First-principles data

When wurtzite HgSe (in the CdSe lattice) is calculated with r2SCAN meta-GGA, the mean nearest-neighbor separation is 2.657 angstrom and the average Hg-site bond length (4 nearest neighbors) is 2.659 angstrom.

When an ultrathin sheet of zirconium tin selenide (ZrSnSe4) (in the ZrTiSe4 lattice) is calculated with DFT (PBEsol), the mean nearest-neighbor separation is 2.660 angstrom, the out-of-plane distance between the outermost atoms is 3.346 angstrom and the average Sn-site bond length (6 nearest neighbors) is 2.688 angstrom.